Calculated properties

Formula & Space group & Functional & Result \\
\hline
CePaAsN2 & I4mm & DFT-r2SCAN & magnitude of e²qQ/h at the N site 0.355 MHz; highest pure quadrupole resonance frequency of nitrogen 0.291 MHz \\
half-Heusler PdMnSb & - & DFT-r2SCAN & number of 3d electrons per manganese atom in filled states 5.5; manganese 3d band centre (filled states only, Fermi level at zero) -3.27 eV; number of 4d electrons per palladium atom in filled states 9.4; palladium 4d band centre (filled states only, Fermi level at zero) -3.75 eV; number of 5s electrons per antimony atom in filled states 1.7; antimony 5s band centre (filled states only, Fermi level at zero) -9.77 eV \\
Na2Li2PtO4 & C2/m & DFT-r2SCAN & computed Eg 1.75 eV \\
Zr₅Y & P6̄2m & DFT-r2SCAN & Bader volume averaged over Y sites 18.4 Å^3; Bader volume averaged over Zr sites 25.9 Å^3 \\